Calculated properties

Formula, Symmetry, Theory, Formation energy [eV per atom]
tetragonal Co₄NiIn₅, P4/mmm, MACE-MPA-0 (machine-learned potential), 0.08
hexagonal TaCo₆Si₆, P6/mmm, GGA-PBEsol, -0.61
tetragonal VIr₃In₂, P4/mmm, PET-MAD-S 1.6 (machine-learned potential), -0.26
orthorhombic Fr₃RbCu₃Ag, Fmmm, HSE, 0.39